crystal; symmetry; functional; remark; ΔEf [eV atom⁻¹]
NbSnS4; P2/m; rVV10; -; -0.77
V6NiGa; Pm-3; PBEsol; -; -0.18
ZnCd4S3Se2; R3m; r2SCAN; -; -0.78
C24H12F6; P-1; HSE06+D3(BJ); doubtful: it includes the strain energy of another functional's geometry; -0.25
InSn2Sb3; Cmcm; r2SCAN; -; 0.00
W2Ru7Co3; Pm; SevenNet-0 (machine-learned potential); -; 0.05
Sr4N2HBr; R-3m; r2SCAN; -; -1.18
V2MoSi2; P4/mbm; TPSS; doubtful: it includes the strain energy of another functional's geometry; -0.48
Cr2Rh3; I4/mmm; PBEsol; -; -0.08
Tl3SeO4F; I4/mcm; LAK; doubtful: it includes the strain energy of another functional's geometry; -1.28
ordered HgS0.75Te0.25; Pm; LDA; doubtful: it includes the strain energy of another functional's geometry; -0.22
vacancy-ordered double perovskite Cs2SnCl6; Fm-3m; vdW-DF-cx; doubtful: it includes the strain energy of another functional's geometry; -1.73